DFT results

HSE06 run on ordered Cd₀.₅Hg₀.₅Te₀.₁₂₅S₀.₃₇₅Se₀.₅ (space group R3m, no. 160) (remark: doubtful: it includes the strain energy of another functional's geometry) finished: formation energy referenced to the R3m phases of CdHgSSe and CdHgTeSe = 7.696 meV per atom